## clean strained Ge(001)-(2×1), ε∥ = −3.0%, neutral Sn atom on Ge's site, 1.20 nm² cell
r2SCAN+rVV10 results
remark: includes a rearrangement of the surface
mean length of the Sn atom's bonds to the host (in the third atomic layer (under a dimer row)): 2.79 Å
mean length of the Sn atom's bonds to the host (in the fourth atomic layer (under a dimer row)): 2.57 Å